DFT results

r2SCAN+rVV10 gives the reaction [C5H14NSi]* + Hf(NMe2)4 → NMe2* + [C5H14NSi]Hf(NMe2)3* (Hf(NMe2)4 = tetrakis(dimethylamido)hafnium) at a full inhibitor layer of (dimethylamino)trimethylsilane (bound by SiMe3(NMe2) → SiC5H14N* + ½ H2; 2.0 per nm²) on Mo (110), bare (slab cell with a surface area of 1.54 nm²) a shorter of the two Hf-N distances involved in the reaction at the transition state of 2.36 Å, a longer of the two reacting Hf-N distances at the TS of 3.29 Å and a reacting N-Mo distance at the transition state of 2.29 Å.